ordered Hf0.5Zr0.5O2 (Pc, #7), fluorine–nitrogen complex (F_{O}–N_{O}), polar orthorhombic phase, Hf and Zr in alternate (001) planes, charge +1, spin 1/2, on the O site with 1 Hf and 2 Zr at a mean 2.11 Å and the O site with 2 Hf and 1 Zr at a mean 2.11 Å, about C1 symmetry, nucleus: O with 2 Zr at 2.03 to 2.14 Å and 1 Hf at 2.14 Å, 2.82 Å from the atom with the most spin / r2SCAN on HSE06 geometries (remark: this charge is never the stable one; in a test radical the isotropic part was over 25% off the all-electron value) / isotropic hyperfine parameter a for ¹⁷O -10.4 MHz / axial component of the ¹⁷O hyperfine tensor, (A∥ − A_iso)/2 -4.32 MHz
α-aluminum oxide, substitutional beryllium impurity at the aluminum site, charge 0, spin 1/2, about C1 symmetry, nucleus: O with 3 Al at 1.87 to 2.00 Å, with the most spin / DD-PBE0 on HSE06 geometries / isotropic hyperfine parameter a for ¹⁷O -58.5 MHz / axial component of the ¹⁷O hyperfine tensor, (A∥ − A_iso)/2 -126 MHz / nuclear quadrupole coupling constant of ¹⁷O -13.6 MHz / spin-up minus spin-down electron count in the atom's Voronoi cell 0.816 electrons
cubic MgO (magnesia) (Fm-3m, #225), boron–lithium complex (B_{Mg}–Li_{Mg}), charge -1, spin 1/2, about Cs symmetry, nucleus: O with 1 B at 1.58 Å and 5 Mg at 2.08 to 2.36 Å, 1.58 Å from the atom with the most spin / DD-PBE0 on HSE06 geometries / isotropic hyperfine parameter a for ¹⁷O -64.6 MHz / axial component of the ¹⁷O hyperfine tensor, (A∥ − A_iso)/2 -5.83 MHz / nuclear quadrupole coupling constant of ¹⁷O -4.41 MHz / spin-up minus spin-down electron count in the atom's Voronoi cell 0.043 electrons
alpha-quartz SiO2 (P3221), S on O's site next to Zr on Si's site, charge +3, spin 1/2, about C1 symmetry, nucleus: O with 2 Si at 1.62 to 1.63 Å, 2.77 Å from the atom with the most spin / PBEsol on HSE06 geometries / isotropic hyperfine parameter a for ¹⁷O -17.7 MHz / axial component of the ¹⁷O hyperfine tensor, (A∥ − A_iso)/2 -7.61 MHz / nuclear quadrupole coupling constant of ¹⁷O -4.90 MHz / spin-up minus spin-down electron count in the atom's Voronoi cell 0.051 electrons
monoclinic zirconium dioxide (P2_1/c, #14), gallium–niobium complex (Ga_{Zr}–Nb_{Zr}), charge -1, spin 1/2, about C1 symmetry, nucleus: O with 3 Zr at 2.15 to 2.27 Å and 1 Nb at 2.25 Å, 2.25 Å from the atom with the most spin / PBEsol on HSE06 geometries / isotropic hyperfine parameter a for ¹⁷O 1.04 MHz / axial component of the ¹⁷O hyperfine tensor, (A∥ − A_iso)/2 -2.52 MHz / nuclear quadrupole coupling constant of ¹⁷O 0.79 MHz / spin-up minus spin-down electron count in the atom's Voronoi cell 0.022 electrons
monoclinic hafnia, sulfur–tungsten complex (S_{O}–W_{Hf}), charge +1, spin 1/2, on the O site with 4 Hf at a mean 2.20 Å, about C1 symmetry, nucleus: O with 1 W at 1.86 Å and 2 Hf at 2.12 to 2.21 Å, 1.86 Å from the atom with the most spin / r2SCAN on HSE06 geometries (remark: in a test radical the isotropic part was over 25% off the all-electron value) / isotropic hyperfine parameter a for ¹⁷O -1.55 MHz / axial component of the ¹⁷O hyperfine tensor, (A∥ − A_iso)/2 -7.00 MHz
β-gallium(III) oxide (C2/m, #12), beryllium–indium complex (Be_{Ga}–In_{Ga}), charge 0, spin 1/2, on the Ga site with 4 O at a mean 1.84 Å and the Ga site with 6 O at a mean 2.00 Å, about C1 symmetry, nucleus: O with 3 Ga at 1.83 to 1.95 Å, 2.96 Å from the atom with the most spin / PBEsol on HSE06 geometries / isotropic hyperfine parameter a for ¹⁷O -3.58 MHz / axial component of the ¹⁷O hyperfine tensor, (A∥ − A_iso)/2 -6.87 MHz / nuclear quadrupole coupling constant of ¹⁷O 4.66 MHz / spin-up minus spin-down electron count in the atom's Voronoi cell 0.042 electrons
cubic yttria, aluminum–oxygen complex (Al_{Y}–O_{i}), charge +1, spin 1/2, on the Y site with 6 O at a mean 2.28 Å, about C1 symmetry, nucleus: O with 1 Al at 1.94 Å and 3 Y at 2.33 to 2.51 Å, 3.04 Å from the atom with the most spin / HSE (remark: this charge is never the stable one) / isotropic hyperfine parameter a for ¹⁷O -2.43 MHz / axial component of the ¹⁷O hyperfine tensor, (A∥ − A_iso)/2 -3.19 MHz / nuclear quadrupole coupling constant of ¹⁷O -2.16 MHz / electric field gradient asymmetry parameter 0.30 / spin-up minus spin-down electron count in the atom's Voronoi cell 0.016 electrons / spin-up minus spin-down p occupation in the atom's PAW sphere 0.015 electrons
HfSiO4 (I41/amd), P on Si's site next to P on Si's site, charge +1, spin 1/2, about C1 symmetry, nucleus: O with 1 P at 1.68 Å and 2 Hf at 2.13 to 2.15 Å, 1.68 Å from the atom with the most spin / r2SCAN on HSE06 geometries (remark: this charge is never the stable one; in a test radical the isotropic part was over 25% off the all-electron value) / isotropic hyperfine parameter a for ¹⁷O -155 MHz / axial component of the ¹⁷O hyperfine tensor, (A∥ − A_iso)/2 -26.9 MHz
rutile titania, substitutional vanadium impurity at the titanium site, charge 0, spin 1/2, about C2v symmetry, nucleus: O with 3 Ti at 1.91 to 2.02 Å, 4.62 Å from the atom with the most spin, mean of 4 alike / r2SCAN on HSE06 geometries (remark: its structure isn't quite that of the measured centre; in a test radical the isotropic part was over 25% off the all-electron value) / isotropic hyperfine parameter a for ¹⁷O -0.27 MHz / axial component of the ¹⁷O hyperfine tensor, (A∥ − A_iso)/2 -0.21 MHz
zincite (zinc(II) oxide), nitrogen–sodium complex (N_{O}–Na_{Zn}), charge -1, spin 1/2, about C3v symmetry, nucleus: O with 3 Zn at 1.91 to 1.92 Å and 1 Na at 2.17 Å, 3.6 Å from the atom with the most spin, mean of 3 alike / PBEsol on HSE06 geometries / isotropic hyperfine parameter a for ¹⁷O -0.26 MHz / axial component of the ¹⁷O hyperfine tensor, (A∥ − A_iso)/2 -1.34 MHz / nuclear quadrupole coupling constant of ¹⁷O 3.92 MHz / spin-up minus spin-down electron count in the atom's Voronoi cell 0.007 electrons
rutile germania (P4_2/mnm, #136), nitrogen–silicon complex (N_{O}–Si_{Ge}), charge 0, spin 1/2, about C2v symmetry, nucleus: O with 1 Si at 1.80 Å and 2 Ge at 1.89 to 1.93 Å, 2.58 Å from the atom with the most spin, mean of 4 alike / DD-PBE0 on HSE06 geometries / isotropic hyperfine parameter a for ¹⁷O -3.67 MHz / axial component of the ¹⁷O hyperfine tensor, (A∥ − A_iso)/2 -3.12 MHz / nuclear quadrupole coupling constant of ¹⁷O 7.46 MHz / spin-up minus spin-down electron count in the atom's Voronoi cell 0.015 electrons